## ZrPtAu (I4mm)
DFT (r2SCAN) results
minimum zirconium–platinum bond distance d_min: 2.83 angstrom
minimum platinum–gold bond distance d_min: 2.84 angstrom

## PrSm3S6 (P21/m, no. 11)
r2SCAN+rVV10 results
minimum samarium–sulfur bond distance d_min: 2.71 angstrom
minimum praseodymium–sulfur bond distance d_min: 2.93 angstrom

## MgZnS2 (Cm, no. 8)
DFT (r2SCAN) results
minimum zinc–sulfur bond distance d_min: 2.34 angstrom
minimum magnesium–sulfur bond distance d_min: 2.43 angstrom

## MgNiCu2 (I4/mmm, no. 139)
DFT (r2SCAN) results
minimum magnesium–copper bond distance d_min: 2.60 angstrom
minimum nickel–copper bond distance d_min: 2.60 angstrom

## C10H14B2Cl4CuN2O4 (P-1, no. 2)
r2SCAN+rVV10 results
minimum copper–chlorine bond distance d_min: 2.24 angstrom

## Tl2ThBr6 (P21/c, no. 14)
r2SCAN+rVV10 results
minimum thorium–bromine bond distance d_min: 2.83 angstrom
minimum thallium–bromine bond distance d_min: 3.30 angstrom

## Na2AgF6 (P21/c)
DFT (r2SCAN) results
minimum silver–fluorine bond distance d_min: 1.91 angstrom
minimum sodium–fluorine bond distance d_min: 2.32 angstrom

## Sc3Sn (I4/mmm, no. 139)
DFT (r2SCAN) results
NN Sc–Sc separation: 3.06 angstrom
minimum scandium–tin bond distance d_min: 3.06 angstrom

## Ca4O(PO4)2 (P21, no. 4)
DFT (r2SCAN) results
minimum phosphorus–oxygen bond distance d_min: 1.52 angstrom
minimum calcium–oxygen bond distance d_min: 2.13 angstrom

## YNi2Ge (R-3m, no. 166)
DFT (r2SCAN) results
minimum nickel–germanium bond distance d_min: 2.38 angstrom
minimum yttrium–nickel bond distance d_min: 2.79 angstrom

## AgHgGe2O6 (C2/c, no. 15)
DFT (r2SCAN) results
minimum germanium–oxygen bond distance d_min: 1.75 angstrom
minimum mercury–oxygen bond distance d_min: 2.06 angstrom
minimum silver–oxygen bond distance d_min: 2.09 angstrom

## Ba2Pd (I41/amd)
DFT (r2SCAN) results
minimum barium–palladium bond distance d_min: 3.17 angstrom

## C5H8O3 (C2/c, no. 15)
r2SCAN+rVV10 results
minimum carbon–hydrogen bond distance d_min: 1.09 angstrom
minimum carbon–oxygen bond distance d_min: 1.21 angstrom

## C12H11N5O2S (P-1, no. 2)
r2SCAN+rVV10 results
minimum hydrogen–nitrogen bond distance d_min: 1.06 angstrom
minimum carbon–hydrogen bond distance d_min: 1.08 angstrom
minimum carbon–nitrogen bond distance d_min: 1.29 angstrom
NN N–N separation: 1.31 angstrom
minimum carbon–oxygen bond distance d_min: 1.35 angstrom
NN C–C separation: 1.38 angstrom

## Na2YSbTe4 (P2/m)
r2SCAN+rVV10 results
minimum antimony–tellurium bond distance d_min: 3.07 angstrom
minimum yttrium–tellurium bond distance d_min: 3.08 angstrom
minimum sodium–tellurium bond distance d_min: 3.21 angstrom

## YSc3Al8 (P3m1, no. 156)
DFT (r2SCAN) results
NN Al–Al separation: 2.63 angstrom
minimum scandium–aluminum bond distance d_min: 3.13 angstrom
minimum yttrium–aluminum bond distance d_min: 3.16 angstrom

## VPd4Ag (Pmmm, no. 47)
DFT (r2SCAN) results
NN Pd–Pd separation: 2.64 angstrom
minimum vanadium–palladium bond distance d_min: 2.68 angstrom
NN Ag–Ag separation: 2.77 angstrom

## (C6H10N2)Br2 (P-1, no. 2)
r2SCAN+rVV10 results
minimum hydrogen–nitrogen bond distance d_min: 1.04 angstrom
minimum carbon–hydrogen bond distance d_min: 1.08 angstrom
NN C–C separation: 1.39 angstrom
minimum hydrogen–bromine bond distance d_min: 2.27 angstrom

## SrMgAgGa2 (Imm2)
DFT (r2SCAN) results
minimum silver–gallium bond distance d_min: 2.63 angstrom
NN Ga–Ga separation: 2.65 angstrom
minimum magnesium–gallium bond distance d_min: 2.71 angstrom
minimum strontium–gallium bond distance d_min: 3.37 angstrom

## Ni15ZnSi4 (P4/mmm, no. 123)
DFT (r2SCAN) results
minimum nickel–silicon bond distance d_min: 2.41 angstrom
NN Ni–Ni separation: 2.44 angstrom
minimum nickel–zinc bond distance d_min: 2.46 angstrom

## HoRu3B2 (P6/mmm)
DFT (r2SCAN) results
minimum ruthenium–boron bond distance d_min: 2.18 angstrom
NN Ho–Ho separation: 3.01 angstrom

## Ba2ZrNbO6 (Fm-3m, no. 225)
DFT (r2SCAN) results
minimum niobium–oxygen bond distance d_min: 2.04 angstrom
minimum zirconium–oxygen bond distance d_min: 2.12 angstrom
minimum barium–oxygen bond distance d_min: 2.94 angstrom

## (NH3OH)3PO4 (R3c, no. 161)
r2SCAN+rVV10 results
minimum hydrogen–oxygen bond distance d_min: 1.03 angstrom
minimum nitrogen–hydrogen bond distance d_min: 1.03 angstrom
minimum phosphorus–oxygen bond distance d_min: 1.54 angstrom

## Co5(HPO4)2(PO4)2·4H2O (C2/c)
r2SCAN+U results
minimum hydrogen–oxygen bond distance d_min: 0.98 angstrom
minimum phosphorus–oxygen bond distance d_min: 1.52 angstrom
minimum cobalt–oxygen bond distance d_min: 2.03 angstrom